orthorhombic C2N2Te3 [Pnma], at 1 GPa; r2SCAN+rVV10; longest C bond length in the first coordination shell: 1.164 angstrom; (V − V_0)/V_0: -5.975 %
orthorhombic ZrNbCN [Pmma]; r2SCAN; longest C bond length in the first coordination shell: 2.312 angstrom
monoclinic Ba5YC6 [C2/m], -1.5% uniaxial strain along [010]; PBEsol; longest C bond length in the first coordination shell: 2.441 angstrom; average lateral strain: 0.644 %
orthorhombic LuScMn4C4 [F222]; r2SCAN; longest C bond length in the first coordination shell: 2.001 angstrom
triclinic C4H6Cl10Ge4 [P-1], -1% uniaxial strain along [010]; HSE06+D3; longest C bond length in the first coordination shell: 1.097 angstrom; average lateral strain: -0.054 %
triclinic C8H8OS2 [P-1], +0.5% biaxial strain in the (001) plane; r2SCAN+D3(BJ); longest C bond length in the first coordination shell: 1.503 angstrom; lattice strain perpendicular to the (001) planes: -0.195 %
monoclinic C5H5Br5 [P2_1/c], at 8 GPa; r2SCAN+D3(BJ); longest C bond length in the first coordination shell: 1.087 angstrom; (V − V_0)/V_0: -23.35 %
monoclinic C6H6S6 [P2_1/c], +0.8% uniaxial strain along [010]; HSE06+D3; longest C bond length in the first coordination shell: 1.096 angstrom; average lateral strain: -0.082 %
monoclinic C14H8S6 [P2_1/c], at 2 GPa; r2SCAN+D3(BJ); longest C bond length in the first coordination shell: 1.433 angstrom; (V − V_0)/V_0: -10.30 %
monoclinic CBr3F3Ge [C2/m], at 3 GPa; HSE06+D3; longest C bond length in the first coordination shell: 1.349 angstrom; (V − V_0)/V_0: -21.73 %
triclinic C8H6O4 [P-1], at 1 GPa; r2SCAN+D3(BJ); longest C bond length in the first coordination shell: 1.457 angstrom
C8H5ClN4 [P-1], +1% biaxial strain in the (001) plane; r2SCAN+D3(BJ); longest C bond length in the first coordination shell: 1.472 angstrom; lattice strain perpendicular to the (001) planes: -0.566 %
orthorhombic Gd2B3C2 [Cmmm], +0.75% uniaxial strain along [001]; PBEsol; longest C bond length in the first coordination shell: 1.532 angstrom; average lateral strain: -0.172 %
C18H16N2O4 [P-1], -3% biaxial strain in the (100) plane; HSE06+D3; longest C bond length in the first coordination shell: 1.474 angstrom
C4H4Cl2HgN2O [P21/c], at 3 GPa; HSE06+D3; longest C bond length in the first coordination shell: 1.363 angstrom; (V − V_0)/V_0: -14.37 %
orthorhombic carbon dioxide (CO2) [Pbcn], at 2 GPa; HSE06+D3; longest C bond length in the first coordination shell: 1.161 angstrom; (V − V_0)/V_0: -15.59 %
triclinic C18H14O2Se2 [P-1], +0.75% biaxial strain in the (010) plane; r2SCAN+D3(BJ); longest C bond length in the first coordination shell: 1.418 angstrom; lattice strain perpendicular to the (010) planes: -0.148 %
C10H4N4S4 [P21/c], at 4 GPa; HSE06+D3; longest C bond length in the first coordination shell: 1.432 angstrom; (V − V_0)/V_0: -18.01 %
monoclinic Ti2Ta2Nb2C3 [C2/m], -1.5% uniaxial strain along [100]; r2SCAN; longest C bond length in the first coordination shell: 2.198 angstrom; average lateral strain: 0.582 %
C2H8N2 [P21/c], at 1 GPa; HSE06+D3; longest C bond length in the first coordination shell: 1.094 angstrom; (V − V_0)/V_0: -6.325 %
monoclinic Sc6Mn3AlGa2C3 [C2/m], -2.4% uniaxial strain along [100]; r2SCAN; longest C bond length in the first coordination shell: 1.836 angstrom; average lateral strain: 0.710 %
monoclinic C2H2Cl4 [P2_1/c], at 2 GPa; r2SCAN+D3(BJ); longest C bond length in the first coordination shell: 1.088 angstrom; (V − V_0)/V_0: -12.12 %
monoclinic Ti2CN [C2/m], -3% uniaxial strain along [100]; r2SCAN; longest C bond length in the first coordination shell: 2.139 angstrom; average lateral strain: 0.653 %
monoclinic C6H4N2Se [P2_1/c], at 6 GPa; r2SCAN+D3(BJ); longest C bond length in the first coordination shell: 1.382 angstrom; (V − V_0)/V_0: -19.93 %